When potassium on the sodium site (site 1 of 2) in rhombohedral Na4AgI5 (R-3m, No. 166) (1-in-16 replacement) is calculated with r2SCAN+D3(BJ)-ATM, the calculated widest gap near the Fermi level is 3.309 eV and the calculated gap between filled and empty levels is 3.309 eV.
When antifluorite dimagnesium carbide is calculated with DFT-PBEsol, the calculated widest gap near the Fermi level is 0.682 eV and the calculated gap between filled and empty levels is 0.682 eV.